[r2SCAN+rVV10] hydroxylated monoclinic HfO2(-111), with 2.3 terminal OH and 2.3 bridging OH per nm², Sb atom (in C4H12N2Sb; bonded to 2 N, and to O of the surface) of the adsorbed product of the step O-H* + Sb(NMe2)3 → O-Sb(NMe2)2* + HNMe2, coverage 0.76 per nm² (remark: the product may have lower forms): shortest bond length Sb-N = 2.16 Å, longest bond length Sb-N = 2.18 Å, bond length Sb-O (to the surface) = 1.92 Å, height above the adsorbate-free surface's top heavy atom = 1.3 Å